Simulation summary

According to DFT (PBEsol), a tetragonal MnAu2(1 1 0) slab in I4/mmm, tetragonal (4.7 Å slab) has a mean nearest-neighbour distance of 2.735 Å, a z_max − z_min of the slab's atomic positions of 2.489 Å and a min. internuclear distance of 2.735 Å. At the DFT (PBEsol) level, Ga substituting for Si in Ni2SiO4 in Fd-3m (1 in 4) shows a calculated largest gap near E_F of 0.376 eV and a calculated E_gap (HOMO-LUMO) of 0.000 eV. At the DFT (PBEsol) level, the (11-20) surface of BaPtSb in P-6m2 (9.1 Å film) shows an average DOS within approximately ±0.2 eV of the Fermi level of 0.823 states/eV per atom. According to WC, a trigonal InAlSb2(11-20) slab in P3m1, trigonal (8.9 Å slab) (remark: doubtful: it includes the strain energy of another functional's geometry) has a surface formation energy of 0.44 J/m^2. According to revPBE+D3(BJ), a B1 NaF(0 0 1) slab (6.9 Å slab) has a conduction band minimum below the vacuum level of 1.06 eV. At the DFT (PBE) level, Sb_Re in orthorhombic MoReS2Te2 in Imm2, orthorhombic (substituted fraction x = 1/4) shows a substitution energy of 1.85 eV. Experimentally, AlSb (F-43m) has a formation enthalpy of -50.4 kJ/mol, or -0.261 eV/atom (zincblende, 298.15 K). According to rVV10, AlSb in F-43m has a heat of formation of -0.18 eV atom⁻¹. In the lab, Mg0.5Zn0.5O (alloy) shows a band gap of 4.5 eV (film, metastable solid solution). According to PBEsol+D3(BJ), a trigonal MgZnO2(11-20) slab in P3m1, trigonal (9.8 Å slab) has a calculated energy gap of 2.20 eV. At the MACE-MPA-0 (machine-learned potential) level, triclinic Zn4Si3GeN8 in P1, triclinic shows an average volume per atom of 10.9 Å³/atom. According to DFT (PBE), GaAlIn2O6 in Cm has a heat of formation of -1.88 eV atom⁻¹. At the DFT (r2SCAN) level, neutral Va_Ga (3-fold site) in orthorhombic Ga3AsN2 in Cmc21, orthorhombic (36-atom supercell) (remark: doubtful: a label or description may not fit the structure that was computed) shows a mean outward relaxation of the nearest neighbours around the defect of 0.484 Å. According to DFT (PBE), rhombohedral MgZnSi2O6 in R3, rhombohedral has a m_e* of 0.37 m₀. At the SCAN level, Pb substituting for Li (site 2 of 2) in monoclinic Li2ZrO3 in C2/c (1 in 12) shows a net spin magnetisation per cell of 1 μ_B and a highest spin magnetic moment among all atomic sites of 0.327 μ_B. According to DFT (PBE), cubic Cs2CdHgF6 in Fm-3m, cubic has a K_0 of 51 GPa. According to DFT (PBE), a neutral Rb vacancy (12-fold site) in Rb3Mn2Cl7 in I4/mmm (24-atom cell) has a net spin magnetisation per cell of 19 μ_B and a highest spin magnetic moment among all atomic sites of 4.211 μ_B. At the DFT (r2SCAN) level, neutral Va_B in calcite-type InBO3 in R-3c, rhombohedral (40-atom supercell) shows a mean outward relaxation of the nearest neighbours around the defect of -0.045 Å and a displacement d_max of the most displaced host atom of 0.049 Å. According to DFT (PBEsol), C_N (site 1 of 6) in trigonal Ga2AlN3 in P3m1, trigonal (dopant: C, 16.7%) (remark: doubtful) has a net spin magnetisation per cell of 0.210 μ_B and a highest spin magnetic moment among all atomic sites of 0.094 μ_B. At the RPBE level, Mo3Ir in P42/mmc (under -1.2% of biaxial strain in the (001) plane) shows an average DOS within approximately ±0.4 eV of the Fermi level of 1.054 states/eV per atom. At the PBE+D3(BJ) level, neutral Va_Zr in trigonal ZrTe2 in P-3m1, trigonal (27-atom supercell) shows a mean outward relaxation of the nearest neighbours around the defect of -0.117 Å and a displacement d_max of the most displaced host atom of 1.037 Å. At the HSEsol level, a monoclinic NaCuO2(0 1 0) slab in C2/m, monoclinic (8.3 Å slab) shows a calculated direct band gap of 1.534 eV. According to revPBE, zinc-blende SnGe has an average DOS within approximately ±0.4 eV of the Fermi level of 0.080 states/eV per atom. At the DFT (PBE) level, an orthorhombic MgZnF4(1 0 0) slab in Cmmm, orthorhombic (13.4 Å slab) shows a conduction band minimum below the vacuum level of 4.70 eV. According to PET-MAD-S 1.6 (machine-learned potential), trigonal Y6Cd2AlGaS14 in P3, trigonal has an average volume per atom of 21.3 Å³/atom. According to HSE06@PBE, the (100) surface of Ga4AlP5 in I-4 (17.4 Å film) has a calculated direct band gap of 2.011 eV. According to DFT (PBEsol), neutral Ga_Al in rhombohedral Eu2GaAl3 in R-3m, rhombohedral (24-atom supercell) has an average DOS within approximately ±0.4 eV of the Fermi level of 1.307 states/eV per atom, a degree of spin polarisation around E_F of 65.97 %, a net spin magnetisation per cell of 55.58 μ_B and a highest spin magnetic moment among all atomic sites of 6.529 μ_B. At the DFT (PBEsol) level, an orthorhombic MnCoP(0 1 0) slab in Pnma, orthorhombic (3.4 Å slab) shows a mean nearest-neighbour distance of 2.248 Å, a z_max − z_min of the slab's atomic positions of 1.999 Å and a min. internuclear distance of 2.200 Å. At the optB88-vdW level, neutral Sn_Nb in A15 Nb3Sn in Pm-3n, cubic (32-atom supercell) shows an average DOS within approximately ±0.4 eV of the Fermi level of 0.936 states/eV per atom. At the DFT (PBEsol) level, Li_Zn (site 4 of 5) in trigonal MgZn5O6 in P3m1, trigonal (substituted fraction x = 1/15) shows a lattice parameter a of 3.236 Å, a unit cell dimension c of 15.55 Å, an average distance from the dopant site to its 4 nearest neighbors of 1.986 Å and a ΔV_atom/V_atom of -0.905 %. According to DFT (r2SCAN), Au substituting for Mg in zinc-blende MgSe in F-43m (1 in 27) (remark: doubtful: it includes the strain energy of another functional's geometry) has a substitution energy of 4.18 eV. According to DFT (r2SCAN), a tetragonal Zr2Ir(1 0 1) slab in I4/mcm, tetragonal (10.6 Å slab) (remark: doubtful: it includes the strain energy of another functional's geometry) has a surface formation energy of 1.86 J/m^2. At the DFT (PBE) level, cubic Al4P3N in P-43m, cubic (remark: doubtful: it includes the strain energy of another functional's geometry) shows a heat of formation of -0.65 eV atom⁻¹. According to AM05, monoclinic Pd4Si3Ge in Pm, monoclinic (remark: doubtful: it includes the strain energy of another functional's geometry) has an enthalpy of mixing ΔH_mix from the Pnma end members PdSi and PdGe of 5.514 meV/atom.